| crystal | symmetry | theory | remark | ΔEf [eV per atom] |
|---|---|---|---|---|
| Ca2In3 | Fdd2 | MS-PBEl | doubtful: it includes the strain energy of another functional's geometry | -0.5 |
| EuS2 | Immm | r²SCAN | doubtful: it includes the strain energy of another functional's geometry | -1.6 |
| Pb3Hg3SeTe5 | Cm | GGA-PBEsol | - | -0.2 |
| Pt6Ni5P | Immm | BEEF-vdW | doubtful: it includes the strain energy of another functional's geometry | -0.1 |